Calculated properties

According to DFT-r2SCAN, interstitial N in Sn2GeSi in I-42d has a relaxation volume Ω<sub>rel</sub> of an interstitial nitrogen atom of 4.4 Å^3 and a change in total cell magnetisation on addition of one nitrogen atom of 0.98 μB.